ilmenite MgTiO3
functional: DFT-PBE
calculated smallest direct gap: 3.600 eV
measured: band gap 3.7 eV (298 K)

cristobalite-type BAsO4, (100) facet, 9.0 Å film
functional: HSE06@PBE
electron affinity χ: 4.80 eV

zirconium hafnium chloride (ZrHfCl6) (P-31m)
functional: DFT (LDA)
DOS within ~0.4 eV of EF: 0.320 states/eV per atom

tantalum oxide (Ta2O5) (Pmmn), (010) facet, 19.5 Å film
functional: DFT-PBEsol
ionization energy: 5.64 eV

SnGe3AsS2Cl (Pm)
functional: PET-MAD-S 1.6 (machine-learned potential)
remark: doubtful: it includes the strain energy of another functional's geometry
E_form: -0.20 eV atom⁻¹

intermetallic Ru2Cu3Al5 (C2/m), (110) facet, 7.9 Å film
functional: DFT-PBEsol
mean NN distance: 2.471 Å
height difference between the highest and lowest nuclei in the film: 7.094 Å
separation of the closest pair of atoms: 2.442 Å

GaAlNP (Pm), C_N defect (next to 3 Al and 1 Ga), 1 in 8
functional: DFT-PBEsol
substitution energy: 2.06 eV

MgSnAs2 (R3m), (11-20) surface, 6.4 Å film
functional: BLYP
ionization energy: 4.77 eV